Relaxed structures from a DFT study of a free-standing 0.66 nm thick (112) film of NbP (I41md); 6 atomic layers, unlike faces with the top one Nb-terminated, with 3.4 Cl atoms/nm² adsorbed in an ordered layer on the top face

They can include metastable forms, forms that only their symmetry keeps from distorting, and reference structures, such as a clean host or a free molecule. Many lattices were held, and may come from another functional.

A film (1 Cl, 6 Nb and 6 P atoms), relaxed in PBEsol:
13
Lattice="4.7377 0 0 0 6.2069 0 0 0 19.7" pbc="T T F"
P 2.506 0.996 7.467
P 1.241 4.082 7.472
Nb 0.101 1.889 7.943
Nb 3.646 4.992 7.925
P 0.074 0.109 9.65
P 3.65 3.225 9.651
Nb 2.453 1.006 10.019
Nb 1.269 4.102 10.039
P 2.49 5.445 11.828
P 1.271 2.29 11.935
Nb 0.125 0.059 12.117
Nb 3.654 3.256 12.097
Cl 4.717 4.574 13.974

A film (1 Cl, 6 Nb and 6 P atoms), relaxed in r2SCAN:
13
Lattice="4.7377 0 0 0 6.2069 0 0 0 19.7" pbc="T T F"
P 2.598 0.934 7.426
P 1.297 4.046 7.426
Nb 0.173 1.846 7.905
Nb 3.717 4.95 7.925
P 0.165 0.078 9.65
P 3.742 3.169 9.646
Nb 2.546 0.958 10.025
Nb 1.367 4.071 10.01
P 1.335 2.307 11.834
P 2.533 5.352 11.974
Nb 0.154 0.118 12.113
Nb 3.693 3.121 12.135
Cl 3.879 1.455 14.058

A film (1 Cl, 6 Nb and 6 P atoms, net moment 1.1 μB), relaxed in r2SCAN:
13
Lattice="4.7377 0 0 0 6.2069 0 0 0 19.7" pbc="T T F"
P 2.6 0.938 7.428
P 1.287 4.047 7.417
Nb 0.18 1.841 7.907
Nb 3.71 4.945 7.92
P 3.744 3.163 9.649
P 0.16 0.071 9.653
Nb 2.542 0.95 10.026
Nb 1.371 4.065 10.006
P 1.345 2.306 11.846
P 2.524 5.354 11.98
Nb 0.152 0.113 12.111
Nb 3.702 3.142 12.136
Cl 3.882 1.469 14.048
